{"formula": "MgHfO3", "sg": "R32", "xc": "r2SCAN meta-GGA", "lowest optical phonon at the zone centre (negative if imaginary) [cm⁻¹]": 160.7, "mean lattice thermal conductivity at 300 K [W/(m K)]": 11.46, "lattice thermal conductivity across the c axis at 300 K [W/(m K)]": 10.37, "lattice thermal conductivity along the c axis at 300 K [W/(m K)]": 13.65, "mean lattice thermal conductivity at 300 K with a single isotope of each element [W/(m K)]": 11.53}